Computed values

| formula | case | functional | remark | result |
|---|---|---|---|---|
| gas-phase dissociative ionization e⁻ + GaMe(NHtBu) → GaMe⁺ + NHtBu + 2 e⁻ | - | r²SCAN-D4//ωB97X-D3(BJ) | not checked against measurements | thermochemical threshold energy at 0 K 9.64 eV |
| HfO2 in the tetragonal P42/nmc structure with Sc replacing 18.8% of the cations, charge-balanced by vacancies on 4.69% of the O sites | stress-free, one quasi-random Hf26Sc6O61 cell | HSE06 | not checked against measurements; the tetragonal cell is distorted, and is tetragonal only on average; nearer to cubic than to tetragonal | calculated band gap (counting any defect levels) 5.94 eV |